First-principles data

GLLB-SC predicts that ZnCdMgS3 (#156) has an electron band mass of 0.21 m₀. PBEsol predicts that a two-dimensional (2D) nanosheet of FeCdBr4 (at the lattice parameters of MnFeBr4) has a magnetization M of 0.67 μB per atom. PET-MAD-S 1.6 (machine-learned potential) gives ordered Cd0.5Hg0.5Se0.5Te0.5 (#156) a lowest zone-center optical phonon frequency (negative if imaginary) of 23.03 1/cm. PBE+D3(BJ) gives β-InSe ((0001) in-plane biaxial strain of -3%) an electron band mass of 0.10 m₀. When unstrained InSe (phase not stated) is measured, the electron mass is 0.143 m_e. GW (G0W0@PBE) predicts that NaKGeF6 (#216) ((001) in-plane biaxial strain of -0.5%) has a calculated energy band gap of 10.38 eV. PBE0@PBE predicts that SnSi5Ge6 (#25) (ε_[010] = +1.5%, uniaxial) (remark: doubtful: the step to a band edge, which was taken from another method's bands, may not hold here) has a calculated energy band gap of 1.28 eV. WC gives NiAs-type MoN (#194) ((11-20) in-plane biaxial strain of +0.75%) a density of states within about 0.2 eV of the Fermi energy of 0.486 states/eV per atom, an average electron speed at the Fermi level of 6.758 10⁵ m/s, a strain energy of 2.931 meV/atom and an average in-plane normal stress (+ tensile, − compressive) of 5.800 GPa. PBEsol gives ordered Cd0.25Mg0.75S (#156) a cell volume per atom of 23.1 Å3/atom.